Computed values

HISS run on FrAgF5 (100) surface (C2/m, #12), 4.4 Å film finished: density of states within about 0.2 eV of the Fermi level = 0.059 states/eV per atom
GGA-PBEsol run on NiAgCu2 (R-3m), (11-20) surface, 6.6 Å film finished: density of states within about 0.2 eV of the Fermi level = 0.698 states/eV per atom
HSE06 run on Hf4CuGa (101) surface (P4/mcc, #124), 6.1 Å film finished: density of states within about 0.2 eV of the Fermi level = 0.719 states/eV per atom
GGA-PBEsol run on MgRuGa2 (010) surface (P2_1/c, #14), 3.7 Å film finished: density of states within about 0.2 eV of the Fermi level = 0.620 states/eV per atom